Simulation summary

compound, symmetry, case, method, remark, result
alpha-quartz GeO2, "P3121, No. 152", Y at the Ge position adjacent to an O vacancy defect, DFT-r2SCAN, the host may rearrange around Y_Ge–v_O(-1), metastable acceptor level (0/-1) above Ev 2.73 eV
Pb3O4 (110) surface, "P42/mbc, No. 135", terminated by Pb over O, DFT-r2SCAN, -, average surface stress (fxx + fyy)/2 (positive in tension) 0.1 N/m
Bi8Se9 (0001) surface, "R-3m, No. 166", "terminated by Se over Bi, Se, Bi, Se, Se, Bi, Se, Bi, Se and Se", r2SCAN+rVV10, -, work function 5.1 eV
Cs2RbYF6 (210) surface, "Fm-3m, No. 225", "terminated by F over 2 Cs, from the bulk band edges", DFT-HSE06, -, conduction band minimum below the vacuum level 0.1 eV
NiSnF6 (01-12) surface, "R-3, No. 148", "terminated by a half layer of F over 2 F and NiSn, from the bulk band edges", DFT-HSE06, -, conduction band minimum below the vacuum level 5.1 eV
Ba5Si2N6, "P212121, No. 19", "N vacancy defect, site at 0.16 0.74 0.71, multiplicity 4, Wyckoff letter a", r2SCAN with HSE06 band edges, further charges may be stable, triple donor level (+3/+2) above Ev 0.89 eV; triple donor level (+3/+2) below Ec 1.58 eV; double donor level (+2/+1) above Ev 1.21 eV; double donor level (+2/+1) below Ec 1.26 eV
MgGeN2, "Cm, No. 8", "Sb at the Ge position, site at 0.5 0 0.51, multiplicity 2, Wyckoff letter a", DD-RSH-CAM, further charges may be stable, donor level (+1/0) above Ev 2.99 eV; donor level (+1/0) below Ec 0.40 eV; acceptor level (0/-1) above Ev 3.22 eV; acceptor level (0/-1) below Ec 0.18 eV
MnSc2SnO6 (10-14) surface, "R3, No. 146", "terminated by O over 2 O, from the bulk band edges", r2SCAN+U, -, ionisation energy 6.1 eV
Sr4Bi2O, "I4mm, No. 107", "neutral O vacancy defect, O-rich chemical potentials", r2SCAN+rVV10, -, defect formation energy without geometry optimisation 6.73 eV; total magnetic moment change ΔM 0.0 μ_B
Ga27As26N (10-1) surface, "P1, No. 1", "terminated by Ga8As9 over Ga, from the bulk band edges", DFT-r2SCAN, -, conduction band minimum below the vacuum level 4.5 eV
karrooite (MgTi2O5), Cmcm, "Cl on O's site, site 8f at 0 0.05 0.11", r2SCAN with HSE06 band edges, further charges may be stable, photoluminescence linewidth at 300 K for recombination of a valence-band hole with the defect in charge state 0 0.60 eV
Cu2HfTe2Se, C2/m, "Er on Cu's site, site 4i at 0.05 0 0.16, in the growth that favours it most", r2SCAN with HSE06 band edges, further charges may be stable, E_form (EF at midgap) 2.24 eV
CaGe(PO4)2 (20-1) surface, "C2/c, No. 15", "terminated by a half layer of CaO2 over 2 O, P, GeO2, P, 2 O, CaO2 and 2 O, from the bulk band edges", DFT-HSE06, -, ionisation energy 9.2 eV
FeSb2O6 (100) surface, "P42/mnm, No. 136", terminated by 3 O over FeSb2, DFT-r2SCAN, -, work function 5.8 eV
Pt2GaSn (100) surface, "P21/m, No. 11", terminated by Ga over Sn, DFT-r2SCAN, -, work function 4.7 eV
Ba2GaGeN, P21/m, Ge on N's site, DFT-HSE06, -, donor level (+1/0) above Ev 0.14 eV; donor level (+1/0) below Ec 0.24 eV; acceptor level (0/-1) above Ev 0.32 eV; acceptor level (0/-1) below Ec 0.06 eV